mBEEF predicts that a film with its surfaces parallel to the (11-20) planes of PdSe (film thickness ~11 Å) has a work function φ of 5.39 eV.
AM05 gives a (001)-oriented surface of tetragonal ScNbGe in P4/nmm (d_slab = 14.8 Å) a work function φ of 2.13 eV.
HSE06 hybrid DFT predicts that a (010)-oriented surface of orthorhombic ScRhGe in Pnma (d_slab = 4.1 Å) has a work function φ of 4.10 eV.
DFT (PBEsol) predicts that a (110)-oriented surface of tetragonal CoPt2Cu in P4/mmm (d_slab = 3.8 Å) has a work function φ of 5.39 eV.